Calculated properties

PET-OMAD-S (machine-learned potential) predicts that tetragonal Ge<sub>3</sub>SnS<sub>2</sub>Te<sub>2</sub> [P4/mmm, no. 123] has a ΔH<sub>f</sub> of -0.09 eV/atom.
rSCAN gives orthorhombic intermetallic GaTa [Cmmm, no. 65] (-3% uniaxial strain along [010]) a cell volume per atom of 16.3 A^3/atom.
PBE predicts that orthorhombic thallium tantalum oxide (TlTaO<sub>4</sub>) [Cmc2<sub>1</sub>, no. 36] has a cell parameter a of 3.754 angstrom, a lattice constant b of 16.41 angstrom, a unit-cell edge length c of 5.575 angstrom, a ρ of 8.690 g/cm3, an average distance from each atom to its closest neighbor of 2.043 angstrom and a shortest Tl–X distance (X in the first shell) of 2.287 angstrom.
r2SCAN gives hexagonal tantalum tungsten selenide (TaWSe<sub>4</sub>) [P-6m2, no. 187] (+1% biaxial strain in the (0001) plane) a density of states within about 0.2 eV of the Fermi energy of 0.411 states/eV per atom.
r2SCAN predicts that tetragonal titanium niobium nitride (Ti<sub>4</sub>NbN<sub>5</sub>) [I4/m, no. 87] (+1.5% biaxial strain in the (001) plane) has a cell parameter a of 6.862 angstrom, a unit-cell edge length c of 4.252 angstrom, a ρ of 5.878 g/cm3, an average distance from each atom to its closest neighbor of 2.126 angstrom, a shortest Ti–X distance (X in the first shell) of 2.126 angstrom and a maximum distance from Ti to its first-shell neighbors of 2.218 angstrom.
PBE0 predicts that tetragonal lutetium tantalum oxide (LuTaO<sub>4</sub>) [I-4m2, no. 119] has a calculated band gap E<sub>g</sub> of 4.81 eV.
LDA predicts that trigonal AlBNSb [P3m1, no. 156] has a lowest ω<sub>opt</sub>(Γ) (< 0 if imaginary) of 39.89 cm-1.
PBEsol gives tetragonal lead titanium hafnium oxide (PbTi<sub>2</sub>HfO<sub>6</sub>) [P4/mmm, no. 123] a ρ of 8.341 g/cm3, an average distance from each atom to its closest neighbor of 2.067 angstrom, a cell parameter a of 5.563 angstrom, a unit-cell edge length c of 3.714 angstrom and an average distance from the Hf site to its 12 nearest neighbors of 2.624 angstrom.